{"formula": "Ti-Ni-Cu-Ga compound TiNiCuGa", "sg": "#99", "xc": "MACE-MPA-0 (machine-learned potential)", "remark": "without LO-TO splitting", "maximum zone-center phonon frequency (no LO-TO splitting) [1/cm]": 227}
{"formula": "europium manganese antimonide EuMnSb₂", "sg": "#139", "xc": "GGA-PBE", "remark": "not the ground state", "net spin moment [μB per atom]": 2.62}